## monoclinic La<sub>3</sub>Rh<sub>7</sub>Au<sub>2</sub> [#12], neutral missing Rh atom (7-fold site), supercell of 36 atoms
HLE17 results
electronic DOS in a window of about ±0.4 eV centered on the Fermi energy: 0.972 states/eV per atom